DFT results

HSE06 on r2SCAN geometries gives an O atom (bonded to 3 In and 1 Ga at 1.89 to 2.28 Å) in a-InGaZnO4 obtained at a quenching rate of 3 K ps⁻¹ (defect-free, quenched sample 2) (remark: such values missed their lab check; a learned potential made the glass) a ¹⁷O QCC (C_Q) of -2.48 MHz.